Computed values

a thermal average over PBEsol's bands (fitted to HSE06's) predicts that MgGa₂SnN₄ (Pmn2₁) (carriers: electrons) has an electrons' conductivity mass on HSE06's bands of 0.203 mₑ.

DFT-r2SCAN gives La2Pd2Al (C2/c) a volume of 23.2 Å³ per atom.

DFT-r2SCAN predicts that a (112̄2)-oriented surface of HfZr₇ (P6̄m2) has a surface energy of 1.96 J/m².

DFT-r2SCAN predicts that cubic double perovskite Ba₂CaMoO₆ has a formation energy of -2.95 eV per atom.

DFT-r2SCAN gives Mg₃Hg₂Se₅ (C2) (carriers: holes, per-atom: 0.1) a superconducting temperature with 0.1 holes per atom in r2SCAN of 0.6 K, a superconducting temperature by anisotropic theory with 0.1 holes per atom in r2SCAN of 0.6 K, an electron-phonon coupling λ with 0.1 holes per atom in r2SCAN of 0.50 and a logarithmic mean energy of the phonons that couple with 0.1 holes per atom in r2SCAN of 5.7 meV.

r2SCAN+rVV10 predicts that NaMnCl₄ (P2/c) has a largest atomic moment of 3.59 μB, a magnetisation of 0.00 T and a lead of parallel spins over the best other order of -17 meV per magnetic atom.

DFT-r2SCAN gives the (001) surface of Ta2Cr2C3 (C2/m) a surface energy of 2.08 J/m².

r2SCANh, of the electrons alone, at long wavelengths predicts that In₂Ti₂O₇ (C2/m) has a birefringence of 0.085 and a refractive index of 1.993.

derived from displacements and Berry phases for the dielectric response (r2SCAN+U) gives Na5Mn3Sb2O10 (P1) a lowest polar vibration of 80 cm⁻¹.

DFT-r2SCAN predicts that Zr₅CdPb₃ (P6₃/mcm) has a formation energy of -0.36 eV per atom.

DFT-r2SCAN predicts that Sc₂RhIn (Fm3̄m) has a formation energy of -0.68 eV per atom.

DFT-r2SCAN gives CuGa2AsSe2 (I-4m2) a density of 5.45 g/cm³, an energy above competing phases of 12 meV/atom and a cohesive energy of 3.44 eV/atom.

PBEsol+DMFT at 600 K with a fixed double counting, paramagnetic, from the conductivity under 0.5 eV predicts that MnCo₃Si₄ (R3) (double counting: fixed, bands: pbesol, kelvin: 600, wavelength: 5000) has a plasma energy of the conductivity under 0.5 eV by DMFT of 2.75 eV.

DFT-PBEsol gives NbPt₂ (Immm) a bulk modulus of 274 GPa.

r2SCAN+U predicts that olivine-type lithium nickel phosphate has a lowest optical vibration at Γ of 114 cm⁻¹.

r2SCAN+DMFT at 1000 K with no U on the anions predicts that MgRuF₆ (R3̄) (double counting: following, bands: r2scan, kelvin: 1000, wavelength: 633) has a reflectance at 633 nm by DMFT of 6 %, an absorption coefficient at 633 nm by DMFT of 0.2 per μm, a photon energy at which an insulator's absorption reaches 5 per μm by DMFT of 4.0 eV and a solar absorptance of an insulator's 200 nm film by DMFT of 9.1 %.

DD-r2SCANH predicts that trisodium phosphate (Pmn2₁) has a computed band gap of 8.76 eV.

r2SCANh gives langasite (P3) (remark: without LO-TO splitting) a highest zone-center phonon frequency of 972 cm⁻¹.

DFT-HSE06 predicts that InGeTe3 (P-31m) has a computed least direct gap of 1.30 eV.

DFT-r2SCAN gives a (110)-oriented surface of ScHf₂Sb (I4̄) a work function of 3.21 eV.

DFT-HSE06 gives CdGa₄Sb₄Se (R3m) a volume of 29.0 Å³ per atom.

an optimally tuned hybrid (PBE-based) gives Mg₂HgTe₃ (Cc) a tuned share of exact exchange at short range of 35.3 % and a spread of the Wannier function that it's tuned on of 7.61 Å².

DFT-HSE06 gives CaAlTaO₅ (C2/c) a computed band gap of 5.59 eV.

DFT-r2SCAN predicts that GaTi₄N₃ (P6₃/mmc) has a net magnetic moment of 0.00 μB per atom.